First-principles data

* α-quartz SiO2 (P3221), Pb on Si's site, charge +1, spin 1/2, about C1 symmetry, nucleus: Pb with 4 O at 1.97 to 2.21 Å, part of the defect, 2.21 Å from the atom with the most spin: PBEsol on HSE06 geometries (remark: HSE06, which gave the structure, may spread the hole too far) net spin on the atom (in its Voronoi cell) -0.005 electrons
* low-density amorphous InGaZnO4 (5.24 g/cm³), O atom (bonded to 3 In and 1 Zn; 3.48 Å from the defect) at interstitial H (charge -1; as a hydroxyl; nearest metals Zn at 2.4 Å, Ga at 2.6 Å, In at 2.6 Å, In at 2.7 Å and Ga at 2.9 Å): HSE06 on r2SCAN geometries (remark: such values missed their lab check; a learned potential made the glass; metals trap two of the electrons, and in HSE06 such forms are almost never as stable as charge +1) quadrupole coupling C_Q of ¹⁷O 3.92 MHz